According to HSE06-D3(BJ)//r²SCAN+rVV10, the ligand transfer F* + HCl → Cl* + HF, which hands Cl to a top Hf atom (originally bonded to 5 F and 3 O) on fluorinated m-HfO₂(-111) with 18.3 F/nm² (1.31 nm² slab cell) (remark: not checked against measurements; the starting site has a lower form; the surface is metastable, as it has a lower form) has an adsorption energy before reaction (negative if bound) of -0.42 eV. At the HSE06-D3(BJ)//r²SCAN+rVV10 with a ωB97M-V cluster correction level, the etch step (*O)(*Si)(*SiF)SiF + HF(g) → (*Si)(*SiF)SiF2···*OH (HF adding across the Si-O back bond; O inserted in one of its back bonds) on fluorine-passivated Si(100)-2×1 surface with one fluorine atom on each dimer atom (A_cell = 1.18 nm²) (remark: not checked against measurements) shows an adsorption energy before reaction (negative if bound) of -0.36 eV and a reaction energy (from the separated reactants to the product) of 0.38 eV. According to r²SCAN+rVV10, the reaction O-H* + HfCl4 → O-HfCl3* + HCl (first ligand exchange) on hydroxylated hexagonal La₂O₃(0001) surface with 10.0 OH/nm² (in-plane supercell area 1.20 nm²) (remark: not checked against measurements; other bonds change too) has an adsorption energy before reaction (negative if bound) of -3.93 eV, a reaction energy (from the separated reactants to the separated products) of -2.16 eV, a reaction energy (from the separated reactants to the adsorbed products, before desorption) of -2.95 eV and a desorption energy of the gaseous product of 0.79 eV. According to r²SCAN+rVV10, the ligand transfer F* + CCl4 → Cl* + CFCl3, which hands Cl to a top Al atom (originally bonded to 3 O and 3 F) on fluorinated α-Al2O3(0001), with 15.3 F per nm² (1.37 nm² cell) (remark: not checked against measurements) has an adsorption energy before reaction (negative if bound) of -0.30 eV and a reaction energy (from the separated reactants to the separated products, in the surface's lowest form found) of 0.89 eV. At the RPBE//r²SCAN+rVV10 level, the reaction O-HfCl(OH)2* + H2O → O-Hf(OH)3* + HCl (co-reactant's ligand exchange; following O-H* + HfCl4 → O-HfCl3* + HCl and then O-HfCl3* + H2O → O-HfCl2(OH)* + HCl and then O-HfCl2(OH)* + H2O → O-HfCl(OH)2* + HCl; the grafted Hf is bonded to one O and one OH of the surface) on OH-terminated α-cristobalite SiO₂(101), 4.9 single SiOH/nm² (in-plane supercell area 1.63 nm²) (remark: not checked against measurements) shows an adsorption energy before reaction (negative if bound) of -0.32 eV, a reaction energy (from the separated reactants to the separated products) of 0.38 eV, a reaction energy (from the separated reactants to the adsorbed products, before desorption) of 0.20 eV and a desorption energy of the gaseous product of 0.18 eV. According to HSE06-D3(BJ)//r²SCAN+rVV10, the reaction Ge-H* + HfCl4 → Ge-HfCl3* + HCl (ligand exchange on a hydrogen-ended surface) on Ge(100)-(2×1), with one H on each dimer atom (1.28 nm² cell) (remark: not checked against measurements) has an adsorption energy before reaction (negative if bound) of -0.79 eV, a reaction energy (from the separated reactants to the separated products) of 0.86 eV, a reaction energy (from the separated reactants to the adsorbed products, before desorption) of 0.44 eV and a desorption energy of the gaseous product of 0.42 eV. According to RPBE//r²SCAN+rVV10, the reaction SiH4(g) → SiH3* + H* (dissociative adsorption; SiH3 goes to the Sn atom and H to the Si atom) at the two atoms of one dimer (bare Si and bare Sn) on clean (001) surface of silicon with 2×1 periodicity (in-plane supercell area 2.36 nm²) (remark: not checked against measurements) has an adsorption energy before reaction (negative if bound) of -0.02 eV and a reaction energy (from the separated reactants to the product) of -1.04 eV. According to HSE06-D3(BJ)//r²SCAN+rVV10, the reaction C2H4(g) → C2H4* (addition to dangling bonds; one C atom bonds to each site) at neighbouring atoms of two dimers in one row (bare Ge and bare Ge) on clean (001) surface of silicon with 2×1 periodicity (in-plane supercell area 2.36 nm²) (remark: not checked against measurements) has an adsorption energy before reaction (negative if bound) of -0.75 eV. At the ωB97M-V//r²SCAN+rVV10 with a CCSD(T) cluster correction level, the reaction SiH2Cl2(g) → SiH2Cl* + Cl* (dissociative adsorption; SiH2Cl goes to the C atom and Cl to the Si atom) at the two atoms of one dimer (bare Si and bare C) on Si(001)-(2×1) with all other surface sites capped by H (in-plane supercell area 2.36 nm²) (remark: not checked against measurements) shows an adsorption energy before reaction (negative if bound) of -0.48 eV and a reaction energy (from the separated reactants to the product) of -2.38 eV. According to rev-vdW-DF2//r²SCAN+rVV10, the reaction O-H* + SiMe3(NMe2) → O-SiMe3* + HNMe2 (first ligand exchange) on hydroxylated wurtzite ZnO(10-10), with 3.0 terminal OH, 3.0 bridging OH and 3.0 H2O per nm² (1.34 nm² cell) (remark: not checked against measurements) has an adsorption energy before reaction (negative if bound) of -0.67 eV, a reaction energy (from the separated reactants to the separated products) of -0.42 eV, a reaction energy (from the separated reactants to the separated products, at the best site found) of -0.77 eV, a reaction energy (from the separated reactants to the adsorbed products, before desorption) of -0.70 eV and a desorption energy of the gaseous product of 0.28 eV. At the ωB97M-V//r²SCAN+rVV10 with a CCSD(T) cluster correction level, the reaction N-SiH2(NEt2)* + NH3 → N-SiH2(NH2)* + HNEt2 (co-reactant's ligand exchange; following N-H* + SiH2(NEt2)2 → N-SiH2(NEt2)* + HNEt2; the grafted Si is bonded to one NH of the surface) on β-Si₃N₄(0001) surface with 6.0 NH₂/nm² and 6.0 NH/nm² (in-plane supercell area 1.50 nm²) (remark: not checked against measurements) shows an adsorption energy before reaction (negative if bound) of -0.29 eV, a reaction energy (from the separated reactants to the separated products) of 0.21 eV, a reaction energy (from the separated reactants to the adsorbed products, before desorption) of -0.16 eV and a desorption energy of the gaseous product of 0.37 eV. At the HSE06-D3(BJ)//r²SCAN+rVV10 level, the reaction Zn(CH3)2(g) → ZnCH3* + CH3* (dissociative adsorption; ZnCH3 goes to the Ga atom and CH3 to the As atom) at the two atoms of one dimer (bare Ga and bare As) on clean GaAs(001)-c(4×4)α (the dimer is the middle one of its block, 1.28 nm² cell) (remark: not checked against measurements) shows an adsorption energy before reaction (negative if bound) of -0.62 eV and a reaction energy (from the separated reactants to the product) of -1.30 eV. According to HSE06-D3(BJ)//r²SCAN+rVV10, the reaction SiH4(g) + H* → SiH3* + H2(g) (exchange with a surface group; the molecule's H atom bonds to the surface group's H atom, and the rest of the molecule stays on the surface) at a surface P atom on InP(001)-2×2:H (each dimer carrying one hydrogen atom, supercell area 1.39 nm²) (remark: not checked against measurements) has an adsorption energy before reaction (negative if bound) of -0.40 eV, a reaction energy (from the separated reactants to the separated products) of 0.27 eV, a reaction energy (from the separated reactants to the adsorbed products, before desorption) of 0.21 eV and a desorption energy of the gaseous product of 0.05 eV. According to rev-vdW-DF2//r²SCAN+rVV10, the reaction N-AlMe2* + H → N-AlMe* + CH4 (ligand's removal by a hydrogen atom; following N-H* + AlMe3 → N-AlMe2* + CH4; the grafted Al is bonded to one N and one NH2 of the surface) on AlN(10-10) with Al-NH₂ and N-H surface groups, one on each top Al and N atom (in-plane supercell area 0.93 nm²) (remark: not checked against measurements) has an adsorption energy before reaction (negative if bound) of -0.33 eV, a reaction energy (from the separated reactants to the separated products) of -1.42 eV, a reaction energy (from the separated reactants to the adsorbed products, before desorption) of -1.55 eV and a desorption energy of the gaseous product of 0.13 eV. According to ωB97M-V//r²SCAN+rVV10, the ligand transfer F* + SiHCl(CH3)2 → Cl* + SiHF(CH3)2, which hands Cl to a top Zr atom (originally bonded to 6 F) on beta-ZrF₄ (-111) (1.80 nm² slab cell) (remark: not checked against measurements) has an adsorption energy before reaction (negative if bound) of -0.68 eV, a reaction energy (from the separated reactants to the separated products) of -0.09 eV, a reaction energy (from the separated reactants to the adsorbed products, before desorption) of -0.54 eV and a desorption energy of the gaseous product of 0.46 eV.